| compound | space group | case | method | remark | total spin moment ms of the cell [Bohr magnetons] |
|---|---|---|---|---|---|
| Co3Ir3Ru | #176 | neutral Ru vacancy, 28-atom simulation cell | HSE06 | doubtful | 35.93 |